Ag2Cr3TaS8 in Pmna, #53; r2SCAN meta-GGA; electron effective mass along [010] 0.48 m0; electron effective mass along a 0.63 m0; electron effective mass along c 1.9 m0
RbAuH2 in I4/mcm, #140; r2SCAN meta-GGA; atomic volume 19.5 Å3/atom
Pa3IBr7 in P3m1, #156; r²SCAN+rVV10; magnetic moment at the Pa site 1.16 μ_B
HfV4Mo5 in P4/mmm; r2SCAN meta-GGA; imaginary part of the interband dielectric function at 3 eV 22; imaginary part of the interband dielectric function at 5 eV 13
MgHfN2 in R-3m, #166; r2SCAN meta-GGA; modulus of rigidity (G) 144 GPa; Young's modulus of elasticity 347 GPa; Poisson's coefficient ν 0.21; crystallographic density Dx 8.54 g/cm³; bulk modulus −V(∂P/∂V) 195 GPa; universal anisotropy index (5G_V/GR + KV/KR − 6) 0.68
AgTiTe3 in P21/m; HSE06 hybrid DFT; calculated band-gap energy (incl. SOC) 0.00 eV
CsNiIrBr6 in P312; HSE06 hybrid DFT; calculated smallest direct gap 3.27 eV; calculated band-gap energy (incl. SOC) 3.01 eV
La3Pd12Ga in P4/mmm, #123; r2SCAN meta-GGA; average QTAIM atomic volume of La 18.1 Å^3; average QTAIM atomic volume of Pd 17.9 Å^3; average QTAIM atomic volume of Ga 12.4 Å^3
Mn2CoIr9 in P4/mmm, #123; r2SCAN meta-GGA; maximum spin moment within an atomic sphere 3.41 μ_B
La2PtCuZn4 in Amm2, #38; r2SCAN meta-GGA; worst-axis resistivity scaling figure of merit ρ0 × λ 26.6 ×10⁻¹⁶ Ω m²
La2Al3Si2 in C2/m, #12; r2SCAN meta-GGA; Drude plasma energy ħΩ_p 3.97 eV; rms Fermi velocity ⟨v_F²⟩^(1/2) 5.70 ×10⁵ m/s; λ × ρ0 19.1 ×10⁻¹⁶ Ω m²; lowest plasma frequency ωp 3.38 eV; largest intraband plasma frequency 4.29 eV; ρλ along the most favorable axis 16.7 ×10⁻¹⁶ Ω m²
YAgAuIn in F-43m; r2SCAN meta-GGA; modulus of rigidity (G) 26.6 GPa; Young's modulus of elasticity 72.9 GPa; Poisson's coefficient ν 0.37; crystallographic density Dx 10.1 g/cm³; bulk modulus −V(∂P/∂V) 94.6 GPa; universal anisotropy index (5G_V/GR + KV/KR − 6) 2.0